Calculated properties

We ran harmonic transition-state theory on rev-vdW-DF2 on the surface reaction Hf(N(CH3)2)2(NH3)* → Hf(N(CH3)2)2* + NH3* on HfN(100) with mixed Hf/N termination (remark: this method missed its lab check on barriers; only an estimate, as no saddle converged) and found that its log10 k_f(200 °C) in s⁻¹ is 3.8, its log10 k_f(300 °C) in s⁻¹ is 5.4, its log10 k_f(400 °C) in s⁻¹ is 6.6 and its log10(k_rev/s⁻¹) at 300 °C, per site at unit coverages is 4.8.
When the O atom (of those within 4 Å) whose 1s level changes most at an O vacancy (charge +2) in a-In-Ga-O (cation ratio In:Ga = 2:1) is calculated with r2SCAN with half a core hole (remark: such values missed their lab check; a learned potential made the glass; some sites aren't minima in HSE06; some sites include a lasting rearrangement of the glass), the O K-edge onset (σ = 0.25 Mb, 1 eV broadening, calibrated to expt. ZnO peak, avg. of 35 sites) is 531.61 eV, the O K-edge XANES onset energy (minimum across 35 sites, 0.25 Mb cross-section criterion, 1 eV broadening, energy scale aligned with the measured ZnO peak) is 530.58 eV, the onset energy E_onset of the O K absorption edge at 0.25 Mb (largest of 35 site values, 1 eV broadening, calibrated against the measured ZnO peak) is 532.58 eV, the O K-edge onset std. dev. (1σ, 35 sites) is 0.56 eV, the ⟨E_onset⟩ of O K-edge XAS over the 11 sites bound to 2 In and 1 Ga (σ = 0.25 Mb, 1 eV smearing, energy scale set by the measured ZnO peak) is 531.47 eV and the ⟨E_onset⟩ of O K-edge XAS over the 7 sites bound to 2 In and 2 Ga (σ = 0.25 Mb, 1 eV smearing, energy scale set by the measured ZnO peak) is 531.92 eV.
When the gas-phase ligand exchange RhF6 + TiCl4 → RhClF5 + TiCl3F is calculated with ωB97M-V//ωB97X-D3(BJ) (remark: not checked against measurements; the saddle lies below the separated products), the enthalpy change from separated reactants to the quartet-path TS at 298 K is -81.3 kJ/mol.
When Al on Zr's site next to N on O's site in monoclinic ZrO2 (space group P21/c) (charge -1, spin 1/2, on the O site with 3 Zr at a mean 2.09 Å, about C1 symmetry, nucleus: N with 1 Al at 2.00 Å and 2 Zr at 2.20 to 2.22 Å, part of the defect and with the most spin) is calculated with PBEsol on HSE06 geometries (remark: this charge is never the stable one), the ¹⁴N Fermi contact hyperfine constant is 15.9 MHz, the ¹⁴N anisotropic hyperfine constant b (A∥ = a + 2b) is 34.3 MHz, the ¹⁴N quadrupole coupling constant e²qQ/h is 5.83 MHz and the site spin magnetisation (Voronoi-cell integration) is 0.815 electrons.
We ran PBE0-D3(BJ)/SMD//B3LYP-D4 on SiH3-SiH3 + H2O in water, Si-Si bond cleavage (cluster model of silicon) (no additional explicit waters, 1 M etchant, direct pathway without adduct formation) (remark: this method missed its lab check) and found that its activation free energy at 25 °C (largest rise from the reactants or any earlier minimum) is 174.6 kJ/mol and its lg(k/s⁻¹) per bond from Eyring theory in pure H2O at 25 °C is -17.8.
We ran HISS on a near-interface O vacancy in interface model 3 of SiO2 on Si(001) (0.9 Å into the Si from interface 1, total charge +1, reaction: Si-H-Si → Si-Si + H on a nearby anion) (remark: one path at one site in one model; not checked against measurements) and found that its E_a (forward) is 2.01 eV, its reverse energy barrier is 1.19 eV and its E_FS − E_IS is 0.81 eV.
When Ti substituting for Sc at the coincidence interface of Al3Sc(111) with Ta-terminated WC-type TaN(0001) (most stable solute position, Γ = 1/0.87 atoms/nm², 1:4 interface supercell, twisted by 0°, TaN lattice strained -1.6% and -1.6%) is calculated with DFT-r2SCAN (remark: an idealized interface, with no sites tried inside the TaN), the r_min(Ti–Al) measured from the solute is 2.80 Å, the r_min(Ti–Ta) measured from the solute is 3.01 Å, the Hirshfeld magnetic moment of the Ti solute is 0.00 μB and the site volume of the Ti solute from Voronoi tessellation is 16.9 Å^3.
We ran RPBE//rev-vdW-DF2 on SiHCl3 adsorbed on Si-terminated PtSi(011) (axes b < a < c) precovered with 3.8 CH2CHCH2 per nm² (surface cell area 1.58 nm²) (remark: the same calculation in rev-vdW-DF2 missed its lab check on clean surfaces) and found that its E_ad (negative = bound) is 0.30 eV and its adsorption energy relative to that on the clean surface (positive = destabilized) is 0.08 eV.
When interstitial Pt in GaAl7N8 (space group Cm) (an ordered alloy) is calculated with DFT-HSE06 (remark: a lower state may be missing; not converged with the cell's size; spin-orbit coupling matters here, and is left out; less sure for a partly filled d or f shell; the host's gap may be too narrow; this method missed its lab check), the trap level E_t − E_v (+/0) is 1.81 eV and the donor ionization energy (+/0) is 3.42 eV.
When C_O + H near the interface of amorphous HfO2 on amorphous In3GaZn2O8 (a-In3GaZn2O8 side of interface 2, d = 6.4 Å) is calculated with HISS (remark: one site in one model; shallow levels aren't counted; the passivant doesn't stay bonded at the defect; includes a wider rearrangement of the stack), the most stable defect charge state with the Fermi energy at the amorphous In3GaZn2O8 valence-band edge is 7 e and the stable charge state at the CBM of amorphous In3GaZn2O8 is 5 e.
We ran G0W0@ωB97X-D3(BJ)//ωB97X-D3(BJ) on gaseous TaCl3(NEtMe) (name: trichloro(ethylmethylamido)tantalum) (remark: not checked against measurements) and found that its BE of occupied level 13 (levels counted from the highest, degeneracies grouped) is 14.2 eV, its BE of occupied level 14 (levels counted from the highest, degeneracies grouped) is 15.4 eV, its BE of occupied level 15 (levels counted from the highest, degeneracies grouped) is 16.1 eV, its BE of occupied level 16 (levels counted from the highest, degeneracies grouped) is 16.6 eV, its BE of occupied level 17 (levels counted from the highest, degeneracies grouped) is 16.7 eV and its BE of occupied level 18 (levels counted from the highest, degeneracies grouped) is 20.2 eV.
When CH2CHCH2* on Al-terminated NiAl(100) is calculated with optB88-vdW//rev-vdW-DF2 (remark: the same calculation in rev-vdW-DF2 missed its lab check), the formation energy w.r.t. CH4(g) + H2(g) is 1.21 eV.